[ωB97X-D3(BJ)] gaseous Ta(NMe2)2, name: bis(dimethylamido)tantalum: zero-point energy = 4.461 eV